- Ga2Pt4Ca3 (C2/m), (110) slab, 7.8 Å thick film: mTASK calculated electronic band gap 0.0 eV
- Ti2Sr2AsSbOF2 (I4mm), (100) slab, 6.1 Å thick film: HISS+SOC calculated electronic band gap 0.0 eV
- Ti2Nb2MoNi (P4mm): SOGGA calculated electronic band gap 0.0 eV
- Bi2AgSe3Cl (P2_1/m), (010) slab, 8.2 Å thick film: MS1 calculated electronic band gap 1.0 eV
- AlNb2Ta (P4/mmm), (110) slab, 4.8 Å thick film: HSE06 calculated electronic band gap 0.0 eV
- In6Ir4Ba (I-42m), (100) slab, 10.5 Å thick film: PBEsol calculated electronic band gap 0.0 eV
- PtIrGe4, (110)-oriented film, thickness ≈ 8 Å, Pd substituted for the outermost Ir: TM calculated electronic band gap 0.0 eV
- Ni2Co3Ir (P3m1): HISS calculated electronic band gap 0.0 eV
- CuRbO2 (C2/c): HSE06 calculated electronic band gap 3.1 eV
- ordered In0.2Al0.8As0.4Sb0.6 (Cm), (010) slab, 8.5 Å thick film: rMS-RPBEl calculated electronic band gap 1.1 eV
- orthorhombic YFeO3 (Pnma), (100) surface, 5.5 Å film: PBEsol calculated electronic band gap 0.0 eV [expt.: bulk YFeO3 (Pnma): band gap 2.6 eV]
- LaYMn2Al6 (Fm-3m): MN12-L calculated electronic band gap 0.0 eV